DFT results

Ba₄Ni₃C₅ (C2/m, no. 12) / DFT-r2SCAN / interband ε2 (3 eV): 6.1 / interband ε2 (5 eV): 3.6
Nd₅Co₂₁B₄ (P6/mmm, no. 191) / DFT-r2SCAN / interband ε2 (0.5 eV): 92 / interband ε2 (0.75 eV): 64 / interband ε2 (1 eV): 48 / interband ε2 (1.25 eV): 37 / interband ε2 (1.5 eV): 30 / interband ε2 (2 eV): 23
LaY5Te6 (C2/m) / r²SCAN+rVV10 / interband ε2 (3 eV): 1.7 / interband ε2 (5 eV): 9.1
Ba3Sc2Bi4 (C2/m) / r²SCAN+rVV10 / interband ε2 (3 eV): 9.7 / interband ε2 (5 eV): 8.1
YCo₂P₂ (P3̄m1, no. 164) / DFT-r2SCAN / interband ε2 (0.5 eV): 29 / interband ε2 (0.75 eV): 23 / interband ε2 (1 eV): 21 / interband ε2 (1.25 eV): 14 / interband ε2 (1.5 eV): 18 / interband ε2 (2 eV): 14
ZrTiZnAl (P4mm) / DFT-r2SCAN / interband ε2 (0.5 eV): 65 / interband ε2 (0.75 eV): 59 / interband ε2 (1 eV): 35 / interband ε2 (1.25 eV): 25 / interband ε2 (1.5 eV): 22 / interband ε2 (2 eV): 19
Ca5MgNi4 (C2/m) / DFT-r2SCAN / interband ε2 (0.5 eV): 57 / interband ε2 (0.75 eV): 35 / interband ε2 (1 eV): 26 / interband ε2 (1.25 eV): 19 / interband ε2 (1.5 eV): 13 / interband ε2 (2 eV): 11
TaNi₂Au (I4̄m2, no. 119) / DFT-r2SCAN / interband ε2 (0.5 eV): 29 / interband ε2 (0.75 eV): 23 / interband ε2 (1 eV): 18 / interband ε2 (1.25 eV): 19 / interband ε2 (1.5 eV): 23 / interband ε2 (2 eV): 27
BiSnSe₃ (P2₁/m, no. 11) / r²SCAN+rVV10 / interband ε2 (3 eV): 18 / interband ε2 (5 eV): 8.4
HfAgGa₂ (P4/mmm, no. 123) / DFT-r2SCAN / interband ε2 (0.5 eV): 23 / interband ε2 (0.75 eV): 22 / interband ε2 (1 eV): 20 / interband ε2 (1.25 eV): 21 / interband ε2 (1.5 eV): 21 / interband ε2 (2 eV): 25
AgAu5Sb6 (C2/m) / DFT-r2SCAN / interband ε2 (3 eV): 8.7 / interband ε2 (5 eV): 3.3
ZnIn2Ga3 (Cm) / DFT-r2SCAN / interband ε2 (0.5 eV): 136 / interband ε2 (0.75 eV): 95 / interband ε2 (1 eV): 87 / interband ε2 (1.25 eV): 74 / interband ε2 (1.5 eV): 50 / interband ε2 (2 eV): 28
CrRuRhSi (F4̄3m, no. 216) / DFT-r2SCAN / interband ε2 (3 eV): 20 / interband ε2 (5 eV): 13
Tl4CaCdO8 (R3m) / DFT-r2SCAN / interband ε2 (0.5 eV): 0.82 / interband ε2 (0.75 eV): 0.90 / interband ε2 (1 eV): 0.93 / interband ε2 (1.25 eV): 2.0 / interband ε2 (1.5 eV): 2.5 / interband ε2 (2 eV): 3.0
BaNiIrP2 (I-4m2) / DFT-r2SCAN / interband ε2 (0.5 eV): 40 / interband ε2 (0.75 eV): 29 / interband ε2 (1 eV): 19 / interband ε2 (1.25 eV): 12 / interband ε2 (1.5 eV): 10 / interband ε2 (2 eV): 5.8
Sc2MnZn3 (P63/mmc) / DFT-r2SCAN / interband ε2 (3 eV): 8.7 / interband ε2 (5 eV): 8.9
Hf2AsS2 (R-3m) / r²SCAN+rVV10 / interband ε2 (0.5 eV): 0.00 / interband ε2 (0.75 eV): 0.65 / interband ε2 (1 eV): 4.3 / interband ε2 (1.25 eV): 15 / interband ε2 (1.5 eV): 17 / interband ε2 (2 eV): 7.0
TmNiGa₄ (Cmcm, no. 63) / DFT-r2SCAN / interband ε2 (0.5 eV): 68 / interband ε2 (0.75 eV): 55 / interband ε2 (1 eV): 38 / interband ε2 (1.25 eV): 33 / interband ε2 (1.5 eV): 33 / interband ε2 (2 eV): 28
Sr₂MgIn₄Ga₃ (P4̄m2, no. 115) / DFT-r2SCAN / interband ε2 (3 eV): 18 / interband ε2 (5 eV): 4.4
TaV₄W₅ (P4/mmm, no. 123) / DFT-r2SCAN / interband ε2 (3 eV): 20 / interband ε2 (5 eV): 22
La2Au4Zn3In (P-4m2) / DFT-r2SCAN / interband ε2 (3 eV): 7.8 / interband ε2 (5 eV): 7.8
Nb₂MoRu₅B₂ (P4/mbm, no. 127) / DFT-r2SCAN / interband ε2 (3 eV): 36 / interband ε2 (5 eV): 14
antiperovskite tetramanganese nitride (Pm3̄m, no. 221) / DFT-r2SCAN / interband ε2 (0.5 eV): 11 / interband ε2 (0.75 eV): 13 / interband ε2 (1 eV): 16 / interband ε2 (1.25 eV): 18 / interband ε2 (1.5 eV): 17 / interband ε2 (2 eV): 17
Sc5Zn2Sb (I4/mcm) / DFT-r2SCAN / interband ε2 (0.5 eV): 64 / interband ε2 (0.75 eV): 47 / interband ε2 (1 eV): 45 / interband ε2 (1.25 eV): 27 / interband ε2 (1.5 eV): 19 / interband ε2 (2 eV): 11